Computed values

GaAlB3N5 [R3m] | HSE06 | C<sub>13</sub>: 103.4 GPa | C<sub>33</sub>: 781.3 GPa | C<sub>44</sub>: 140.2 GPa | Poisson's ratio from the Hill-averaged bulk and shear moduli: 0.244 | Vickers hardness predicted by an empirical model: 26.42 GPa | polycrystalline longitudinal sound velocity: 11.03 km s⁻¹
SrCuBi [P-6m2] | PBEsol | C<sub>13</sub>: 17.09 GPa | C<sub>33</sub>: 71.66 GPa | C<sub>44</sub>: 21.30 GPa | Poisson's ratio from the Hill-averaged bulk and shear moduli: 0.261 | polycrystalline longitudinal sound velocity: 3.367 km s⁻¹ | polycrystalline transverse sound velocity: 1.915 km s⁻¹
NbAu<sub>2</sub> [I4/mmm] | PBEsol | C<sub>13</sub>: 165.5 GPa | C<sub>33</sub>: 246.8 GPa | C<sub>44</sub>: 80.06 GPa | Poisson's ratio from the Hill-averaged bulk and shear moduli: 0.371 | polycrystalline longitudinal sound velocity: 4.031 km s⁻¹ | polycrystalline transverse sound velocity: 1.827 km s⁻¹
YZnNS [R-3m] | HSE06+D3(BJ) | C<sub>13</sub>: 27.45 GPa | C<sub>33</sub>: 81.30 GPa | C<sub>44</sub>: 8.51 GPa | Poisson's ratio from the Hill-averaged bulk and shear moduli: 0.354
K4Na2PBi [P-6m2] | HISS | C<sub>13</sub>: 7.24 GPa | C<sub>33</sub>: 29.48 GPa | C<sub>44</sub>: 8.91 GPa | Poisson's ratio from the Hill-averaged bulk and shear moduli: 0.246 | polycrystalline longitudinal sound velocity: 3.352 km s⁻¹ | polycrystalline transverse sound velocity: 1.945 km s⁻¹
Ba<sub>3</sub>BeN<sub>2</sub>O [P4/mmm] | PBEsol | C<sub>13</sub>: 44.56 GPa | C<sub>33</sub>: 149.3 GPa | C<sub>44</sub>: 6.01 GPa | Poisson's ratio from the Hill-averaged bulk and shear moduli: 0.371
MoPt<sub>2</sub>Cu [P4/mmm] | HSE06 | C<sub>13</sub>: 180.0 GPa | C<sub>33</sub>: 312.0 GPa | C<sub>44</sub>: 134.2 GPa | Poisson's ratio from the Hill-averaged bulk and shear moduli: 0.288 | polycrystalline longitudinal sound velocity: 4.944 km s⁻¹ | polycrystalline transverse sound velocity: 2.699 km s⁻¹
Li2ZnSnS4 [I-42m] | vdW-DF-C09 | C<sub>13</sub>: 35.19 GPa | C<sub>33</sub>: 59.18 GPa | C<sub>44</sub>: 21.96 GPa | Poisson's ratio from the Hill-averaged bulk and shear moduli: 0.322 | polycrystalline longitudinal sound velocity: 4.756 km s⁻¹ | polycrystalline transverse sound velocity: 2.435 km s⁻¹
ScRh<sub>2</sub>Cu [P4/mmm] | PBEsol | C<sub>13</sub>: 154.7 GPa | C<sub>33</sub>: 228.8 GPa | C<sub>44</sub>: 92.76 GPa | isotropically averaged Drude plasma energy: 5.000 eV | ω<sub>p</sub> (basal plane): 5.315 eV | ħω_p,c: 4.301 eV
Co<sub>4</sub>Al<sub>3</sub>Si [P4/mmm] | r2SCAN | C<sub>13</sub>: 145.7 GPa | C<sub>33</sub>: 297.3 GPa | C<sub>44</sub>: 153.3 GPa | largest on-site spin moment: 0.725 Bohr magnetons | Poisson's ratio from the Hill-averaged bulk and shear moduli: 0.249 | polycrystalline longitudinal sound velocity: 7.489 km s⁻¹
BaAg<sub>2</sub>Ga [R-3m] | HSE06 | C<sub>13</sub>: 17.48 GPa | C<sub>33</sub>: 59.93 GPa | C<sub>44</sub>: 9.07 GPa | Poisson's ratio from the Hill-averaged bulk and shear moduli: 0.313 | polycrystalline longitudinal sound velocity: 3.095 km s⁻¹ | polycrystalline transverse sound velocity: 1.616 km s⁻¹
Zr<sub>2</sub>AuGa [I4/mmm] | PBEsol | C<sub>13</sub>: 117.6 GPa | C<sub>33</sub>: 204.1 GPa | C<sub>44</sub>: 81.72 GPa | ħω_p,c: 4.133 eV | (ρλ)_avg over directions: 8.645 10⁻¹⁶ Ω m² | basal-plane ρλ: 7.058 10⁻¹⁶ Ω m²